formula  symmetry  case  theory  volume [Å³ per atom]
Co₆PtPd  No. 123  under uniaxial strain of +1.2% in the [110] direction  EAM (force field)  12
Mg5In  Amm2  -  DFT-PBEsol  22